Si(111), with one H on each top Si atom, etch step (*Si)3Si• + CF3I(g) → (*Si)3SiI + CF3(g) (the dangling bond taking I from CF3I), 1.15 nm² cell
functional: r2SCAN+rVV10
Si-I distance at the transition state (a bond that the reaction forms): 2.81 Å
scissile I–C bond length in the transition structure: 2.35 Å

amorphous SiO2 surface bearing 4.1 OH per square nanometre, etch step (*O)3Si(OH) + HI(g) → (*O)3SiI + H2O(g) (HI replacing OH), at a site where one Si atom starts bonded to O at 1.59, O at 1.61, O at 1.64, O at 1.65 Å, 1.45 nm² cell
functional: r2SCAN+rVV10
remark: one patch of a glass that a learned potential made; one site of one small amorphous model; the surface is metastable, as it has a lower form
silicon-iodine distance in the transition-state geometry, for the bond that forms: 2.57 Å
oxygen-hydrogen distance in the transition-state geometry, for the bond that forms: 0.97 Å
r(I-H) at the TS, bond broken: 2.77 Å
r(Si-O) at the TS, bond broken: 2.31 Å
lower bound on the imaginary-mode wavenumber of the transition state: 108 cm-1